Computed values

At the DFT (PBEsol) level, Al4As3Sb (I-42m) (remark: doubtful) shows a static relative permittivity of 12.2.

According to DFT (PBEsol), cubic ordered Mg₀.₇₅Hg₀.₂₅Se (P4̄3m, cubic) has a static relative permittivity of 9.8.

At the DFT (PBEsol) level, rhombohedral NaYSe₂ (R3̄m, rhombohedral) shows a static relative permittivity of 14.1.

According to DFT (PBEsol), cubic ordered Rb₀.₇₅K₀.₂₅F (Pm3̄m, cubic) has a static relative permittivity of 7.7.